{"compound": "reaction RhCp(CO)2(g) + 25/4 O2(g) → Rh(s) + 5 CO2(g) + 2 CO(g) + 5/2 H2O(g)", "method": "RPBE//rev-vdW-DF2", "remark": "this method missed its lab check, putting depositions too far uphill", "ZPE-uncorrected reaction energy (electronic energies only) [eV]": -24.57, "reaction Gibbs energy at 200 °C with all gaseous species at partial pressures of 1 bar [eV]": -25.80, "reaction Gibbs energy at 300 °C with all gaseous species at partial pressures of 1 bar [eV]": -26.07, "reaction Gibbs energy at 400 °C with all gaseous species at partial pressures of 1 bar [eV]": -26.35}
{"compound": "m-hafnium dioxide", "system": "F-on-O substitution complexed with a Sc-on-Hf substitution (FO–ScHf), in its lowest form at each charge", "method": "DD-r2SCAN", "remark": "the supercell may bias an open shell's anisotropy; not checked against measurements", "biaxial strain coefficient of the formation energy ((001) plane, tensile strain positive) in charge state +1, Fermi energy at the valence-band maximum [meV/%]": -6, "strain coefficient of the formation energy for uniaxial stress along [100], tension positive, charge state q = +1, EF = VBM [meV/%]": 12}
{"compound": "bare Co(0001) surface", "system": "ordered monolayer of the phosphonic acid C6H6F9O3P (R-PO(OH)2 → RPO3H* + ½ H2, R = 1H,1H,2H,2H-perfluorohexyl)", "method": "BEEF-vdW on rev-vdW-DF2 geometries", "remark": "not checked against measurements; a small difference, which magnifies errors", "differential reaction energy per molecule from 2.72 to 3.17 molecules/nm² (negative = favorable) [eV]": -2.8, "differential reaction energy per molecule from 3.17 to 3.81 molecules/nm² (negative = favorable) [eV]": -1.7}
{"compound": "tetragonal barium titanium oxide", "system": "Li interstitial (Liᵢ)", "method": "DD-RSH-CAM", "remark": "the perfect host is probably unstable at 0 K; a lower state may be missing; this method missed its lab check", "(0/+1) donor level above the valence band [eV]": 3.65, "donor ionization energy (0/+1) [eV]": 0.67}
{"compound": "amorphous mixed oxide of indium, gallium and zinc in the atomic proportions 1:4:1", "system": "Ga atom (neighbours O at 1.93, 1.98, 2.00, 2.08 and 2.18 Å; H at 1.63 Å; nearest metal In at 3.12 Å; 1.63 Å from the defect) at interstitial H (charge -1; as H on metal; nearest metals Ga at 1.6 Å, Ga at 1.6 Å, Ga at 2.5 Å, Ga at 3.1 Å and Ga at 3.3 Å)", "method": "LAK ΔSCF on r2SCAN geometries", "remark": "not checked against measurements; a learned potential made the glass; usually not the lowest form at this charge; includes a lasting rearrangement of the glass; without the cell's charged background, about 0.2 eV higher per unit of positive charge", "ΔEB(Ga 2p) with respect to the pristine-film Ga average [eV]": -0.13}
{"compound": "O vacancy near the amorphous SiO₂/amorphous InGaZnO₄ interface (model 2)", "system": "1.7 Å into the amorphous SiO2 from interface 1", "method": "HISS", "remark": "one site in one model; one charge is only metastable; includes a wider rearrangement of the stack; the same calculation in HSE06 missed its lab check", "Et − Ev (0/-1), a-InGaZnO₄ [eV]": 4.48}
{"compound": "ZrSiO4", "space_group": "I41/amd", "system": "Y on Zr's site next to interstitial H, charge -1, spin 1/2, about C1 symmetry, nucleus: Si with 4 O at 1.59 to 1.68 Å, 3.9 Å from the atom with the most spin", "method": "r2SCAN on HSE06 geometries", "remark": "this charge is never the stable one; the isotropic part lacks core polarization", "A_iso(²⁹Si) [MHz]": -6.37, "axial component b of the ²⁹Si hyperfine tensor (A∥ = a + 2b) [MHz]": -0.47}
{"compound": "gold", "space_group": "Fm3̄m, #225", "system": "substitutional W (WAu)", "method": "r2SCAN", "W Bader charge [e]": 1.19, "μ(W) [μ_B]": 1.60, "Ω_rel [Å^3]": -0.5, "shortest tungsten-gold distance [angstrom]": 2.87}
{"compound": "hafnium orthosilicate", "space_group": "I4₁/amd, #141", "system": "W-on-Si substitution (WSi)", "method": "r2SCAN with HSE06 band edges", "remark": "spin-orbit coupling matters here, and is left out; less sure for a partly filled d or f shell; an unsure finite-size correction; the host's gap may be too narrow", "(−4/−3) transition level above the valence band [eV]": 6.17, "(−4/−3) transition level below the conduction band [eV]": 1.08}
{"compound": "crystalline InGaZnO₄ (R3m) at a substitutional Ce doping level of 1.4×10²¹/cm³ (Zn-site fraction 11.1%)", "system": "crystal with Ga and Zn in separate layers, periodic array of neutral dopants, at the undoped r2SCAN lattice, no spin-orbit coupling", "method": "TASK on r2SCAN geometries", "remark": "not checked against measurements", "proportion of the CBM wavefunction residing on Ce [%]": 1.2, "Ec(minority spin) − Ec(majority spin) [eV]": 0.015}
{"compound": "dissociation of adsorbed CCHCHCC into adsorbed CHCHC and C2 on the Al-terminated (110) surface of D0₂₃ ZrAl₃", "method": "RPBE//rev-vdW-DF2", "ETS − EIS, with the adsorbed reactant as initial state [eV]": 1.58}
{"compound": "wurtzite-type GaN with zinc substituted on 37.5% and tungsten on 12.5% of the cation sites", "system": "stress-free, one quasi-random Ga24Zn18W6N48 cell, uniform polarization reversal through the layered hexagonal structure", "method": "r2SCAN+rVV10", "remark": "not checked against measurements; a structure has almost no gap, so the k-mesh may be too coarse; an electronic state is unsure", "polarization switching barrier [meV per formula unit]": 214.3, "energy difference between the reversed and initial states at fixed dopant positions [meV per formula unit]": 9.1}